Calculated properties

Calculations on neutral Al on the Ta site (site 1 of 3) in TiTa3Al2C2 [P3m1, no. 156] (32-atom cell, from the pure elements) with vdW-DF-C09 (remark: doubtful: it includes the strain energy of another functional's geometry) yield a defect formation enthalpy ΔHf of 1.97 eV.
With PBE, we obtain for a (100) slab of Sc5AlN6 [C2/m, no. 12] (13.2 Å film) (remark: doubtful: it includes the strain energy of another functional's geometry) a surface energy per unit area of 1.02 J/m².
With PBE+D3(BJ), we obtain for SiGe5N8 [R-3m] a hole eff. mass (directional harmonic avg.) of 0.780 mₑ.
With PBE, we obtain for a (110) slab of ZnPb [Pm-3m, no. 221] (10.4 Å film) an electron work function of 3.94 eV.
Calculations on a neutral Cd-site vacancy (site 4 of 5) in Cd5HgS6 [P3m1, no. 156] (36-atom cell) with r²SCAN+rVV10 (remark: doubtful: the moment doesn't fit the electron count, so bands are partly filled on this k-mesh) yield a total spin magnetic moment of the cell of 0.625 μB and a maximum local spin moment of 0.093 μB.
With PBEsol, we obtain for the (010) surface of Al2O3 [Pbcn] (7.2 Å film) a nearest-neighbor distance averaged over all atoms of 1.836 Å, a slab thickness between the outermost nuclei of 6.728 Å and a minimum atomic pair distance r_min of 1.743 Å.
Calculations on a freestanding sheet of W2NbS4Se2 [Cm, no. 8] (2 layers) with PBE+D3(BJ) yield an electron work function of 5.61 eV.
With PBE, we obtain for the (10-10) surface of PtAu [R-3m] (4.1 Å film) a nearest-neighbor distance averaged over all atoms of 2.705 Å, a slab thickness between the outermost nuclei of 5.024 Å and a minimum atomic pair distance r_min of 2.655 Å.
With r²SCAN, we obtain for N substituting for O in calcite-type ScBO3 [R-3c] (8.33% N) a calculated largest energy gap near the Fermi level of 2.135 eV and a calculated HOMO-LUMO energy gap ΔEHL of 1.780 eV.
Calculations on neutral H in an interstitial position in Ge5C [P3m1, no. 156] (24-atom cell) with r²SCAN yield a largest atomic shift in the host crystal of 0.752 Å.
Calculations on a neutral B-site vacancy (site 2 of 2) in InGaB2N4 [I-4, no. 82] (32-atom cell, from the pure elements) with WC (remark: doubtful: it includes the strain energy of another functional's geometry) yield a defect formation enthalpy ΔHf of 8.15 eV.
With r²SCAN, we obtain for a (010) slab of Sc3Al2N5 [Immm, no. 71] (4.4 Å film) (remark: doubtful: it includes the strain energy of another functional's geometry) a surface energy per unit area of 1.21 J/m².
With PBE, we obtain for a neutral Ta-site vacancy in M'-type YTaO4 (24-atom cell) an average displacement of first-nearest-neighbor atoms away from the defect site of 0.182 Å and a largest atomic shift in the host crystal of 0.311 Å.
With LDA, we obtain for a neutral native C interstitial in Si4GeC3 [P-43m, no. 215] (32-atom cell, from the pure elements) (remark: doubtful: it includes the strain energy of another functional's geometry) a defect formation enthalpy ΔHf of 1.76 eV.
Calculations on La3Sn7 [Cmmm] with r²SCAN yield a calculated Eg of 0.00 eV.
Calculations on a freestanding sheet of In4Ga2Se3S3 with PBEsol (remark: doubtful) yield an electron affinity χ of 4.28 eV.
With PBE, we obtain for a neutral O interstitial in ZnCr2O4 [I41/amd] (28-atom cell) a total spin magnetic moment of the cell of 0.001 μB and a maximum local spin moment of 2.750 μB.
Calculations on a (0001) slab of hcp Cd (15.9 Å film) with PBE yield an electron work function of 3.85 eV. As measured, Cd (hcp, P63/mmc) has a work function of 4.08 eV.
Calculations on a neutral native P interstitial in InGaP2 [Cm, no. 8] (36-atom cell, from the pure elements) with MACE-MPA-0+D3(BJ) (machine-learned potential) yield a defect formation enthalpy ΔHf of 1.90 eV.
With PBEsol, we obtain for a (001) slab of CrB-type SrSi (8.1 Å film) (remark: doubtful: it includes the strain energy of another functional's geometry) a surface energy per unit area of 0.79 J/m².
Calculations on Ga substituting for Ir in ThIr [Cmcm] (1 in 12) with PET-OMat-S (machine-learned potential) yield a substitutional energy of 1.04 eV.
With SCAN, we obtain for Ti4Al3Si4Ge [C2, no. 5] (remark: doubtful: it includes the strain energy of another functional's geometry) a formation energy of -0.42 eV/atom.
Calculations on a (11-20) slab of Cd2ZnSeTe2 [P3m1, no. 156] (4.4 Å film) with PBEsol yield a surface energy per unit area of 0.25 J/m².
With PBE, we obtain for Se-site I in a sheet of GePtS2Se2 (1 in 12) (remark: doubtful) an electron work function of 4.73 eV.